DFT (PBEsol) gives Ba2MgSe2F2 (P-4m2) a wavenumber of the lowest-lying optical phonon at the Brillouin zone centre (negative if imaginary) of 72.46 cm^-1, an average ε_∞ of 4.426, a static refractive index n(0) averaged over directions of 2.104 and a linear birefringence (e-ray index minus o-ray index) of -0.138.

PET-MAD-S 1.6 (machine-learned potential) gives ordered In0.6Ga0.2Al0.2Sb (Imm2, No. 44) a wavenumber of the lowest-lying optical phonon at the Brillouin zone centre (negative if imaginary) of 37.50 cm^-1.